First-principles data

crystal; method; height of Mg above the clean surface's top atoms [Å]; displacement of Mg from the lattice site [Å]; distance from Mg to the nearest Ni [Å]; Bader charge of Mg [e]; change in the slab's magnetic moment [μB]; largest displacement of a host atom [Å]
ferromagnetic Ni(100) with one Ni atom at a depth of 3.4 Å replaced by Mg; rev-vdW-DF2; -3.42; 0.03; 2.50; 1.50; -1.8; 0.09